Compound  Symmetry  Case  Theory  Remark  Result
Mo(CO)₆ on the AlN(0001) surface with 3/4 ML NH₂ and 1/4 ML NH₃ on the top Al atoms  -  undissociated, 1.00 molecules/nm²  RPBE-D3//r2SCAN+rVV10  not checked against measurements; the slab has an unscreened polarization field  adsorption energy (negative if bound) -0.46 eV
β-Ga2O3  C2/m  Te on O's site, in its lowest form at each charge  HSE06  it may have changed its form; not checked against measurements  transition level above the valence band top at -2% biaxial strain in the (001) plane (+2/0) 2.321 eV
zincblende GaAs  F4̄3m  Alᵢ, +3 charge state, 1 × 10²⁰ defects per cm³, excluding phonon scattering by free carriers  HSE06 (partly with r2SCAN force constants) + T-matrix and Boltzmann transport  the same calculation in r2SCAN missed its lab check on dopants that give free carriers; the defect's scattering is probably a little low  reduction of the lattice thermal conductivity at 300 K 41 %; added thermal resistivity at 300 K 15 m K/kW
NiAl  Pm-3m  Co on Ni's site  RPBE  it's magnetic in only some functionals  local magnetic moment of the Co defect atom along the cell's 0.00 μB
bare Mo(110) vs. amorphous Si₃N₄ (4.3 nm⁻² NH₂, 4.3 nm⁻² NH)  -  initial uptake of MoO2Cl2 after the inhibitor pivalic acid (100 Pa; a full layer wherever it stays), precursor partial pressure 10 Pa  transition-state theory on r2SCAN+rVV10 (no better than guessing on published processes)  this method missed its lab check on sticking probabilities; first steps on ideal surfaces, not a film's selectivity; one patch of a glass that a learned potential made; the limits are for a further step that takes 1 s or no time; the slab has a lower form; this approach missed its lab check on selectivity; uptake on Si3N4 may be too low  lower limit of log10 of the uptake rate on Mo(110) over that on Si3N4 (250 °C) 19.9; upper limit of log10 of the uptake rate on Mo(110) over that on Si3N4 (250 °C) 33.8
CoH_ads on cobalt (0001)  -  -  rev-vdW-DF2  some starts fell apart, so it may be short-lived  net Bader charge on the adsorbate -0.13 e; work function change on adsorption (one adsorbate per 0.85 nm²) -0.50 eV; highest harmonic wavenumber of the adsorbate 964 cm-1
CH₃CHCH₂ adsorbed on Ni-terminated δ-Ni₂Si(100) (axes b < a < c)  -  -  optB88-vdW//rev-vdW-DF2  the same calculation in rev-vdW-DF2 missed its lab check  adsorption energy (negative if bound) -1.37 eV; formation energy (against CH4(g) and H2(g)) 1.43 eV
Pmn21-HfO₂ (polar orthorhombic) as a freestanding (100) slab 7 cation layers thick  -  Miller indices referred to a 3.4 × 5.1 × 3.8 Å cell, clean surface  one-shot HSE06 on r2SCAN+rVV10 orbitals and geometries  this method missed its lab check; it may have no barrier to the lower form; only metastable; the k-mesh can miss a band edge  ionisation energy (from the bulk band edge, mean of both faces) 6.47 eV
clean Si(001)-(2×1) under −1.5% biaxial strain  -  reaction N (adatom) + Si (top layer) → N (top layer) + Si (adatom) (an adatom's exchange into the top layer), surface supercell of 2.29 nm²  RPBE//r2SCAN+rVV10  not checked against measurements  reaction energy 0.39 eV; reaction energy (to the product, at the best site found) 0.24 eV
clean (0001) surface of ruthenium  -  C atom (bonded to F and 2 C, and to Ru of the surface; C-F 1.38 Å, C-C 1.47 to 1.50 Å, C-surface Ru 2.15 Å) of intact adsorbed hexafluorobutadiene, θ = 0.99 nm⁻²  PBEsol ΔSCF on r2SCAN+rVV10 geometries  not checked against measurements  core-level C 1s binding-energy shift (relative to C bonded to 2 C and F in gaseous C4F6, after adding the adsorbate-free surface's work function) -3.26 eV
InF₃(011̄2)  -  reaction In* + 3 F* + 2 Si(CH3)3(OCH3)(g) → In vacancy + InF(OCH3)2(g) + 2 SiF(CH3)3(g) at a top In atom (originally bonded to 6 F), cell area 1.17 nm²  HSE06-D3(BJ)//r2SCAN+rVV10  r2SCAN+rVV10 missed its lab check on which materials etch  overall reaction energy per atom removed 4.44 eV
Si (001) (2×1 phase, H-capped elsewhere)  -  band of the Si-Cl stretch of Cl bonded to Si (one mode per cell) at the reacting site after the step SiH2Cl2(g) → SiH2Cl* + Cl* (at neighbouring atoms of two dimers in one row (bare Ge and bare Ge)), simulation cell of 2.4 nm²  PBEsol  not checked against measurements; the product may have lower forms  infrared intensity (per cell, field normal to the surface) 20 km/mol
zincblende Si₀.₅Ge₀.₅  F4̄3m  V_Si-P_Ge complex, atomically ordered alloy, nearly Cs-symmetric defect with q = -2 and S = 1/2  HSE06  -  net spin on all the Ge atoms 0.62 electrons; net spin on all the P atoms 0.01 electrons; net spin on all the Si atoms 0.38 electrons
amorphous In-Ga-Zn oxide (In:Ga:Zn = 2:2:1)  -  In atom (with a share of the trapped electrons; neighbours O at 2.13, 2.21, 2.25, 2.37 and 2.45 Å; nearest metal Ga at 2.59 Å; 3.74 Å from the defect) at interstitial H (charge -1; as a hydroxyl; nearest metals Zn at 2.3 Å, Zn at 2.4 Å, Ga at 2.7 Å, Zn at 2.7 Å and Ga at 2.7 Å)  LAK ΔSCF on r2SCAN geometries  not checked against measurements; a learned potential made the glass; the structure isn't a minimum in HSE06; metals trap two of the electrons, and in HSE06 such forms are almost never as stable as charge +1; without the cell's charged background, about 0.2 eV higher per unit of positive charge  core-level In 3d binding-energy shift (relative to its element's mean in the defect-free film) -0.44 eV
clean (111) surface of iridium  -  O atom (bonded to C, and to Ir of the surface) of intact adsorbed COS, θ = 0.98 nm⁻²  RPBE ΔSCF on r2SCAN+rVV10 geometries  its lab check passed, but had no case like this; at best metastable, as a reacted form is lower  core-level O 1s binding energy (from the Fermi level, calibrated to one measured line) 531.38 eV
wurtzite GaN  P63mc  Ti on Ga's site, charge 0, spin 1/2, about Cs symmetry, nucleus: Ga with 4 N at 1.93 to 1.95 Å, 3.23 Å from the atom with the most spin, mean of 2 alike  DD-PBE0 on HSE06 geometries  the isotropic part lacks core polarization  isotropic ⁶⁹Ga hyperfine coupling a 67.7 MHz; axial ⁶⁹Ga hyperfine coupling b (A∥ = a + 2b) 2.38 MHz